DFT results

Within r2SCAN, LuAlTa$_{2}$O$_{8}$ in P2 is found to have a volume of 11.2 Å³/atom.

PtNiGeSi in P2$_{1}$ was studied in LDA, where its volume equals 13.6 Å³/atom.

W$_{2}$MoReS$_{8}$ in P$\bar{6}$m2 was studied in GFN1-xTB (tight binding) (remark: doubtful: it relaxed to a cell whose proportions differ from the given one's by over 8%), where its volume equals 17.3 Å³/atom.

TaTiRu$_{2}$Rh$_{2}$Co$_{2}$ in Pmmm was studied in PET-OMAD-S (machine-learned potential), where its volume equals 13.1 Å³/atom.